crystal & symmetry & method & calculated direct band gap [eV] & calculated band gap with SOC [eV] \\
\hline
CsAs₂Te₄ & P-1 & DFT-HSE06 & 1.47 & 1.30 \\